MgCd2O3 (Cmc21)
functional: sX-LDA
computed band gap: 2.11 eV

Zr₅NO₂ (C2/c, No. 15)
functional: PBEsol
computed band gap: 0.00 eV

Ag2TlInS4 (I-4)
functional: LDA
computed band gap: 0.00 eV

Hf₂FePtSb₂ (I4̄2d, No. 122), (110) slab, 4.4 Å thin film
functional: vdW-DF-cx
remark: doubtful: the gap is so narrow that the bands may be crossed or inverted
computed band gap: 0.08 eV